Simulation summary

At the DFT-PBEsol level, the zinc zirconium nitride ZnZr₃N₄ (I4/mmm) shows a single-crystal elastic constant C33 of 438.3 GPa, a single-crystal elastic constant C44 of 130.6 GPa, a Hill-averaged Poisson ratio of 0.247, a longitudinal sound velocity v_l (polycrystalline) of 7.915 km s⁻¹, a transverse elastic wave velocity in the polycrystal of 4.590 km s⁻¹ and a θ_D from the mean sound velocity of 672.5 K.

According to HSE06+D3(BJ), NbBSe (R3̄m) has a single-crystal elastic constant C33 of 135.1 GPa, a single-crystal elastic constant C44 of 45.33 GPa and a Hill-averaged Poisson ratio of 0.191.

According to DFT-PBEsol, GaAl2BSb4 (P3m1) has a single-crystal elastic constant C33 of 139.1 GPa, a single-crystal elastic constant C44 of 26.30 GPa, a Hill-averaged Poisson ratio of 0.270, an empirical Vickers hardness estimate of 4.848 GPa, a longitudinal sound velocity v_l (polycrystalline) of 4.542 km s⁻¹ and a transverse elastic wave velocity in the polycrystal of 2.548 km s⁻¹.

According to DFT-PBEsol, Cs2K2OCl2 (I4/mmm) has a single-crystal elastic constant C33 of 27.42 GPa, a single-crystal elastic constant C44 of 2.66 GPa, a Hill-averaged Poisson ratio of 0.313, a longitudinal sound velocity v_l (polycrystalline) of 2.805 km s⁻¹, a transverse elastic wave velocity in the polycrystal of 1.464 km s⁻¹ and a θ_D from the mean sound velocity of 153.5 K.

At the DFT-PBEsol level, B4N2PAs (P3m1) shows a single-crystal elastic constant C33 of 618.0 GPa, a single-crystal elastic constant C44 of 144.4 GPa, a Hill-averaged Poisson ratio of 0.209, an empirical Vickers hardness estimate of 22.26 GPa, a longitudinal sound velocity v_l (polycrystalline) of 9.977 km s⁻¹ and a transverse elastic wave velocity in the polycrystal of 6.050 km s⁻¹.

According to DFT-PBEsol, the niobium vanadium carbide Nb₂VC₃ (P4/mmm) has a single-crystal elastic constant C33 of 694.8 GPa, a single-crystal elastic constant C44 of 176.7 GPa, a Hill-averaged Poisson ratio of 0.223, a longitudinal sound velocity v_l (polycrystalline) of 9.084 km s⁻¹, a transverse elastic wave velocity in the polycrystal of 5.421 km s⁻¹ and a θ_D from the mean sound velocity of 819.3 K.

According to DFT-PBEsol, the niobium zirconium nitride NbZrN (P4/nmm) has a single-crystal elastic constant C33 of 288.0 GPa, a single-crystal elastic constant C44 of 49.42 GPa, an orientationally averaged unscreened plasma frequency of 4.920 eV, a basal-plane Drude plasma energy ħω_p of 5.799 eV, an orientationally averaged ρλ figure of merit of 10.66 10⁻¹⁶ Ω m² and an ab-plane ρ × λ of 7.880 10⁻¹⁶ Ω m².

At the DFT-PBEsol level, ZnHfN2 (I-42d) shows a single-crystal elastic constant C33 of 220.6 GPa, a single-crystal elastic constant C44 of 69.50 GPa, a Hill-averaged Poisson ratio of 0.357, a longitudinal sound velocity v_l (polycrystalline) of 5.069 km s⁻¹, a transverse elastic wave velocity in the polycrystal of 2.390 km s⁻¹ and a θ_D from the mean sound velocity of 338.3 K.

According to HSE12s, Y3RhAl3Sn2 (P-62m) has a single-crystal elastic constant C33 of 174.1 GPa, a single-crystal elastic constant C44 of 87.87 GPa, a Hill-averaged Poisson ratio of 0.213, a longitudinal sound velocity v_l (polycrystalline) of 5.381 km s⁻¹, a transverse elastic wave velocity in the polycrystal of 3.251 km s⁻¹ and a θ_D from the mean sound velocity of 384.0 K.

At the DFT-PBEsol level, BaPdPO₆ (P312) shows a single-crystal elastic constant C33 of 151.1 GPa, a single-crystal elastic constant C44 of 37.56 GPa, a Hill-averaged Poisson ratio of 0.322, a longitudinal sound velocity v_l (polycrystalline) of 5.881 km s⁻¹, a transverse elastic wave velocity in the polycrystal of 3.014 km s⁻¹ and a θ_D from the mean sound velocity of 423.7 K.

At the DFT-PBEsol level, the potassium barium molybdenum oxide K₂BaMo₂O₈ (R3̄m) shows a single-crystal elastic constant C33 of 84.62 GPa, a single-crystal elastic constant C44 of 12.15 GPa, a Hill-averaged Poisson ratio of 0.333, a longitudinal sound velocity v_l (polycrystalline) of 3.728 km s⁻¹, a transverse elastic wave velocity in the polycrystal of 1.867 km s⁻¹ and a θ_D from the mean sound velocity of 243.0 K.

At the DFT-PBEsol level, RbK2OCl (P4/mbm) shows a single-crystal elastic constant C33 of 50.28 GPa, a single-crystal elastic constant C44 of 10.61 GPa, a median optical transition energy of 8.078 eV, a Hill-averaged Poisson ratio of 0.260, a longitudinal sound velocity v_l (polycrystalline) of 3.740 km s⁻¹ and a transverse elastic wave velocity in the polycrystal of 2.131 km s⁻¹.